Computed values

Formula & Space group & Case & Functional & Remark & Result \\
\hline
CdMn2UO6 & R3 & temperature: 300 & Boltzmann equation in the hybrid HSE06 & without scattering by spins & average κ_L at 300 K (HSE06, BTE) 2.13 W/(m K); κ_L along the lowest-κ direction at 300 K (HSE06, BTE) 2.09 W/(m K); HSE06 Boltzmann-transport lattice thermal conductivity anisotropy (highest/lowest direction) at 300 K 1.03 \\
Fe2TiSi & Fm-3m & temperature: 300, grain: 50 & Boltzmann equation in the hybrid HSE06 & - & average κ_L at 300 K (HSE06, BTE) 98.75 W/(m K); κ_L along the lowest-κ direction at 300 K (HSE06, BTE) 98.75 W/(m K); HSE06 Boltzmann-transport lattice thermal conductivity anisotropy (highest/lowest direction) at 300 K 1.00; mean frequency-normalised phonon linewidth at 300 K from HSE06 Boltzmann transport 0.10 %; off-diagonal share of the lattice thermal conductivity at 300 K in an HSE06 BTE calculation 0.00 %; average lattice thermal conductivity at 300 K for a grain size of 50 nm (BTE, HSE06) 38.63 W/(m K) \\